DFT results

Compound	Case	Method	Remark	Result
O-site F in amorphous In-Ga mixed oxide ([In]:[Ga] = 1:2)	O site with Ga–O = 1.84 Å and In–O = 2.11, 2.19 Å before defect formation	HSE06 (relaxed in HSE06)	a learned potential made the glass; not checked against measurements; one site in one model	E_CBM - E(+/-) -0.21 eV
interstitial H in amorphous In-Ga oxide (In:Ga = 1:1)	mean over sites	HSE06	a learned potential made the glass; not checked against measurements; the RPA puts such levels lower in energy	(+1/-1) transition level below the conduction band minimum (only hydride configurations counted for charge -1) -0.96 eV
O-site F in amorphous Ga-Zn mixed oxide ([Ga]:[Zn] = 1:5)	mean over 5 sites with 4 Zn around the replaced O	HSE06	a learned potential made the glass; not checked against measurements; some of its traps are shallow in r2SCAN, and may ionise in a larger cell	E_CBM - E(+/-) -0.26 eV
N_O in amorphous In-Ga-Zn-O (In:Ga:Zn = 4:2:3)	O site, original bond lengths 1.94 Å (Zn) and 2.12, 2.24, 2.28 Å (In)	HSE06	a learned potential made the glass; not checked against measurements, and a related check on crystals missed; a single hole may be bound too weakly; one site in one model	donor ionization energy (+/0) 0.62 eV; E_CBM - E(0/-) 0.98 eV; E(+/0) - E_VBM 1.46 eV; acceptor ionization energy (0/-) 1.11 eV
interstitial H in loosely packed, low-density amorphous InGaZnO4 (5.24 g/cm³)	model 4 (168 atoms/cell)	r2SCAN	a learned potential made the glass; not checked against measurements; the RPA puts such levels lower in energy	level depth EC − ε(+1/-1) with each charge at its own most stable site (charge -1 limited to the hydride form) -0.89 eV; (+1/-1) charge transition level below the conduction band minimum, between the most stable site of each charge state -0.47 eV
N_O in amorphous In-Ga-Zn-O (In:Ga:Zn = 2:1:2)	O site with Zn–O = 1.98 Å and In–O = 2.08, 2.09 Å before defect formation	r2SCAN	a learned potential made the glass; not checked against measurements, and a related check on crystals missed; the RPA puts such levels lower in energy; one site in one model	E_CBM - E(+/-) 0.54 eV
+2 charged peroxide defect (self-trapped holes) in amorphous In2O3	within a few Å of a VBM O site, initial bonds: O–In 2.06 Å, O–In 2.10 Å, O–In 2.12 Å	r2SCAN	a learned potential made the glass; not checked against measurements, and a related check on crystals missed; a single hole may be bound too weakly; one site in one model; includes a lasting rearrangement of the glass; the holes would rather be in the valence band	E_CBM - E(2+/+) 1.02 eV; E(2+/+) - E_VBM -0.10 eV
interstitial O in amorphous In-Ga-Zn-O with an In:Ga:Zn atomic ratio of 3:2:1	at a site where it rests at charge 0 as a peroxide ion, with O bonded to In at 2.11 Å, In at 2.34 Å, In at 2.56 Å, and O bonded to In at 2.17 Å, In at 2.26 Å, In at 2.31 Å	DD-PBE0	a learned potential made the glass; not checked against measurements, and a related check on crystals missed; a single hole may be bound too weakly; one site in one model; includes a lasting rearrangement of the glass	E_CBM - E(0/-) 0.98 eV; E_CBM - E(-/2-) 1.70 eV; acceptor ionization energy (0/-) 2.38 eV; E(-/2-) - E_VBM 1.66 eV